First-principles data

r²SCAN+rVV10 predicts that an unsupported (001) nanosheet comprising 6 cationic layers of antipolar Pbca-Hf0.5Zr0.5O2 (orientation referred to a 10.0 × 5.2 × 5.1 Å cell, alternate Hf and Zr planes, clean slab, 2 La replacing Hf and 1 O vacancy per 53 Å² lateral cell, dopants in the second cation plane) (remark: not checked against measurements) has a solution energy (taking up hexagonal La2O3 and giving off monoclinic HfO2) of -0.237 eV per La and a change on doping in the vacuum-level step (face near the dopants minus far face) of 1.28 eV. r2SCAN meta-GGA gives a Ga atom (bonded to 5 O; 3.51 Å from the defect) at an O vacancy with one H 3.8 Å away (charge -1; as H on metal; the missing O was bonded to 1 Ga and 2 Zn; the metals nearest to the vacant site are In at 1.6 Å, In at 1.8 Å, Zn at 1.9 Å, Zn at 3.5 Å and In at 3.6 Å) in non-crystalline In–Ga–Zn oxide with [In]:[Ga]:[Zn] = 5:1:3 (remark: such values missed their lab check; a learned potential made the glass; it may ionize in a larger cell; metals trap two of the electrons, and in HSE06 such forms are almost never as stable as charge +1) a quadrupole coupling C_Q of ⁷¹Ga of -24.3 MHz and a field-gradient asymmetry η of 0.51. r2SCAN meta-GGA predicts that a (010)-oriented surface of IrSi in Pnma, #62 (MnP-type structure, axes b < a < c, 16.3 Å slab, relaxed in the 1×1 cell, cut between atomic planes 1.63 Å apart, with Ir and Si outermost on both sides, for the Si atom 1.53 Å below the outermost atom) (remark: r2SCAN probably overstates the clean faces' magnetism) has an outward displacement from the bulk site of 0.00 Å, a lateral displacement from the bulk site of 0.01 Å, a Bader charge of 1.58 e and a shortest Si-Ir distance of 2.321 Å. rev-vdW-DF2 gives CH3OH(ad) on a Mo(321) slab preloaded with 1.8 acac ligands per nm² (1.67 nm² cell, acac: acetylacetonate) (remark: this method missed its lab check on clean surfaces; the layer has a lower arrangement that the search missed) an adsorption energy (negative if bound) of -1.08 eV. r2SCAN meta-GGA predicts that Se on S's site next to interstitial H in 2H-MoS2 in P63/mmc (2H polytype, at the measured lattice, charge -1, Cs symmetry, atom: the defect's H, with 1 S as neighbours) has a single-atom (Einstein) wavenumber (stiffest axis, with all other atoms held) of 1757 cm-1, a single-atom (Einstein) wavenumber (middle axis, with all other atoms held) of 761 cm-1 and a single-atom (Einstein) wavenumber (softest axis, with all other atoms held) of 645 cm-1. ωB97M-V//ωB97X-D3(BJ) predicts that the product complex of the gas-phase ligand exchange MoBr4 + SiH2I2 → MoBr3I + SiH2BrI (triplet) (remark: not checked against measurements) has an enthalpy at 298 K relative to the separated reactants of -21.6 kJ/mol. r²SCAN+rVV10 predicts that initially bare rutile SnO2(110), after replacing 3.1 O per nm² by S (1.29 nm² cell) (remark: from a provisional projection; sensitive to the slab's thickness) has a mean ICOHP of the intact back bonds to O before the modification (surface Sn bonded to 1 S of the added atoms) of -4.50 eV and a mean ICOHP of the intact back bonds to O after the modification (surface Sn bonded to 1 S of the added atoms) of -4.40 eV. harmonic transition-state theory on r²SCAN+rVV10//rev-vdW-DF2 gives the reaction Ru(acac)* + H* → Ru* + Hacac* on Al/Ru-terminated RuAl(110) (Hacac: acetylacetone (enol), acac: acetylacetonate) (remark: the same calculation in rev-vdW-DF2 missed its lab check on barriers; the saddle is only one stage's, and another may be higher; a much lower path may exist; DFT didn't follow the whole path; the slab's lower magnetic state isn't used) a log10 of the forward rate constant in s⁻¹ (200 °C, per site at unit coverages) of -9.6, a log10 of the forward rate constant in s⁻¹ (300 °C, per site at unit coverages) of -5.7, a log10 of the forward rate constant in s⁻¹ (400 °C, per site at unit coverages) of -3.0 and a log10 of the backward rate constant in s⁻¹ (300 °C, per site at unit coverages) of 4.0. r2SCAN meta-GGA gives tetragonal ZrO2:Sr,Nb (P42/nmc, 3.12% Sr and 6.25% Nb relative to all cations) (zero stress, one Zr29Nb2SrO64 special quasirandom structure (SQS)) (remark: not checked against measurements) a shortest edge of the pseudocubic cell of 5.097 Å, a middle edge of the pseudocubic cell of 5.112 Å and a longest edge of the pseudocubic cell of 5.241 Å. HISS predicts that Co on Al's site in rhombohedral LaAlO3 in R-3c (net spin 1 μB at charge +1 and 0 μB at charge 0) has a mass-weighted displacement ΔQ between the charge states (+1/0) of 1.37 amu^½ Å and a largest displacement of an atom between the charge states (+1/0) of 0.05 Å. PBEsol on HSE06 geometries predicts that Mn on Ga's site next to a vacancy of N in wurtzite GaN in P63mc (charge +2, spin 3/2, about Cs symmetry, nucleus: Mn with 3 N at 1.90 to 1.91 Å, part of the defect and with the most spin) (remark: transition-metal guests' couplings missed their lab check; may be spin-contaminated; the orbital term is left out, and may be large) has an isotropic ⁵⁵Mn hyperfine coupling a of -8.01 MHz and an axial ⁵⁵Mn hyperfine coupling b (A∥ = a + 2b) of -16.9 MHz. r2SCAN meta-GGA predicts that an O atom (bonded to 3 In; 3.54 Å from the defect) at an O vacancy holding one H (charge -1; as H on metal; the missing O was bonded to 3 In and 1 Ga; nearest metals Ga at 1.7 Å, In at 1.9 Å, In at 2.4 Å, In at 2.5 Å and In at 3.6 Å) in amorphous indium gallium oxide with an atomic In:Ga ratio of 3:1 (remark: such values missed their lab check; a learned potential made the glass; it may ionize in a larger cell; metals trap two of the electrons, and in HSE06 such forms are almost never as stable as charge +1) has a quadrupole coupling C_Q of ¹⁷O of 5.61 MHz and a field-gradient asymmetry η of 0.53.